transition-state theory on ωB97M-V//r²SCAN+rVV10 gives (cyclopentadienyl)trimethoxohafnium adsorbed on a full inhibitor layer of aniline (bound by aniline + OH* → C6H6N* + H2O; 4.2 per nm²) on a-HfO2 with a surface OH coverage of 6.7 per nm² (cell footprint 1.19 nm², gas pressure set to 10 Pa) (remark: not checked against measurements; one patch of a glass that a learned potential made; with estimated vibrations) a log10(equilibrium coverage) of the molecularly adsorbed species at 250 °C, as a fraction of sites and with reactions neglected of -7.5.
HSE06-D3(BJ)//r²SCAN+rVV10 predicts that the reaction Ir(MeCp)(chd) → Ir(MeCp)* + chd (Ir(MeCp)(chd) = (1,3-cyclohexadiene)(methylcyclopentadienyl)iridium) on a-SiO2 with a surface OH coverage of 4.1 per nm² (1.45 nm² periodic slab model) (remark: r2SCAN+rVV10 missed its lab check on barriers; one patch of a glass that a learned potential made; the products lie above the transition state; the slab has a lower form) has an ETS − EIS, with the adsorbed state as initial state (IS) of 2.18 eV and an apparent activation energy relative to the separated reactants of 0.99 eV.
transition-state theory on optB88-vdW//r²SCAN+rVV10 predicts that the reaction AlMe2(OiPr) → AlMe(OiPr)* + Me* (AlMe2(OiPr) = isopropoxodimethylaluminium) at a full inhibitor layer of aniline (bound by aniline → C6H6N* + ½ H2; 2.7 per nm²) on bare W(110) (1.48 nm² cell, gas at 10 Pa) (remark: not checked against measurements; an unconfirmed saddle; the inhibitors move aside, over an unknown barrier; the product can fall back, so it assumes a further step that takes 1 s; the top may be a constrained point on the way into the layer; with estimated vibrations) has a log10 of the net rate per site in s⁻¹ at 150 °C, ignoring competing reactions of -12.2, a log10 of the net rate per site in s⁻¹ at 250 °C, ignoring competing reactions of -12.6 and a log10 of the net rate per site in s⁻¹ at 350 °C, ignoring competing reactions of -13.1.
transition-state theory on optB88-vdW//r²SCAN+rVV10 gives the reaction HfCp2Me2 → Hf(C5H5)Me2* + C5H5* (HfCp2Me2 = bis(cyclopentadienyl)dimethylhafnium) at a full inhibitor layer of butanethiol (bound by BuSH → C4H9S* + ½ H2; 5.7 per nm²) on clean Ru(0001) surface (cell footprint 1.57 nm², gas pressure set to 10 Pa) (remark: not checked against measurements; a surface atom is drawn up, over an unknown barrier; from a constrained structure, not a true saddle; the final products' energy is unknown; with estimated vibrations) a log10 of the net rate per site in s⁻¹ at 150 °C, ignoring competing reactions of -68.7, a log10 of the net rate per site in s⁻¹ at 250 °C, ignoring competing reactions of -56.2 and a log10 of the net rate per site in s⁻¹ at 350 °C, ignoring competing reactions of -47.7.